Calculated properties

Q: What does r2SCAN meta-GGA give for SrCaScCuO<sub>6</sub> [F-43m, no. 216]?
A: The density is 4.691 g/cm³, the mean distance to the nearest neighbour is 2.052 Å, the lattice constant a is 7.777 Å, the mean distance from Sr to its 12 nearest neighbours is 2.751 Å and the mean distance from Ca to its 12 nearest neighbours is 2.751 Å.

Q: What does r2SCAN meta-GGA give for Co<sub>3</sub>Si<sub>3</sub>Ge [Cm, no. 8]?
A: The density is 6.239 g/cm³, the mean distance to the nearest neighbour is 2.299 Å, the lattice constant a is 10.88 Å, the lattice constant b is 3.608 Å, the lattice constant c is 4.641 Å and the β of the conventional cell is 102.9 °.

Q: What does r2SCAN meta-GGA give for Cr<sub>2</sub>Co<sub>3</sub>Ir<sub>3</sub> [Fmmm, no. 69] (remark: doubtful)?
A: The density is 13.95 g/cm³, the mean distance to the nearest neighbour is 2.601 Å, the lattice constant a is 7.228 Å, the lattice constant b is 7.484 Å, the lattice constant c is 7.549 Å and the mean distance from Ir to its 12 nearest neighbours is 2.624 Å.

Task: estimate the HSE06 hybrid DFT result for Sr<sub>3</sub>Sn<sub>2</sub>GeF<sub>18</sub> [Immm, no. 71].
Answer: density 3.112 g/cm³, mean distance to the nearest neighbour 1.973 Å, lattice constant a 6.115 Å, lattice constant b 8.679 Å, lattice constant c 18.40 Å and mean distance from Sn to its 6 nearest neighbours 1.969 Å